Calculated properties

r2SCAN run on HfZr2Pd4As4 [Pm], +1.5% uniaxial strain along [001] finished: V/N = 18.2 Å3/atom